First-principles data

| formula | system | theory | mean bond length of Li (inside a domain) [Å] | mean bond length of Ta (inside a domain) [Å] | mean bond length of Nb (inside a domain) [Å] | mean bond length of Li (at the wall) [Å] | mean bond length of Ta (at the wall) [Å] | mean bond length of Nb (at the wall) [Å] |
|---|---|---|---|---|---|---|---|---|
| 180° domain wall lying on (11-20) in R3c LiNb0.136Ta0.864O3 | the Y wall, one random arrangement of 220 sites | r2SCAN+rVV10 | 2.142 | 1.990 | 1.995 | 2.159 | 1.983 | 1.987 |